DFT results

formula & symmetry & case & method & remark & formation energy E$_{f}$ [eV] \\
\hline
Bi$_{3}$SbTe$_{6}$ & - & neutral vacancy on the tellurium sublattice (site 1 of 6) in a sheet, 20-atom host supercell, chemical potentials taken from the elemental phases & r2SCAN & doubtful: it includes the strain energy of another functional's geometry & 1.5 \\
trigonal TiMo$_{7}$N$_{8}$ & P3m1 & neutral vacancy on the nitrogen sublattice (site 3 of 4), 32-atom host supercell, chemical potentials taken from the elemental phases & PBEsol & - & 2.0 \\
hexagonal W$_{2}$CSi & P6$_{3}$/mmc & neutral interstitial carbon, 32-atom host supercell, chemical potentials taken from the elemental phases & r2SCAN & doubtful: the cells may differ in a second way, such as a distortion that only some of them made, so their differences needn't come from the stated change & 0.6 \\
monoclinic TiMoAl$_{6}$ & C2/m & neutral vacancy on the aluminum sublattice (next to 8 Al, 1 Mo and 3 Ti), 24-atom host supercell, chemical potentials taken from the elemental phases & r2SCAN & - & 2.4 \\
rhombohedral ZrTiN$_{2}$ & R-3m & neutral zirconium-on-titanium antisite defect, 32-atom host supercell, chemical potentials taken from the elemental phases & PBE & - & 0.0 \\
filled skutterudite EuRu$_{4}$P$_{12}$ & - & neutral interstitial europium, 34-atom host supercell, chemical potentials taken from the elemental phases & LDA & - & 2.7 \\
monoclinic Zn$_{3}$SiGe$_{2}$N$_{6}$ & C2/m & neutral vacancy on the zinc sublattice (site 2 of 2), 36-atom host supercell, chemical potentials taken from the elemental phases & LDA & doubtful: it includes the strain energy of another functional's geometry & 2.2 \\
BiSb$_{3}$S$_{3}$Te$_{3}$ & - & neutral vacancy on the sulfur sublattice (next to 2 Bi and 1 Sb) in a sheet, 20-atom host supercell, chemical potentials taken from the elemental phases & PBEsol & - & 1.5 \\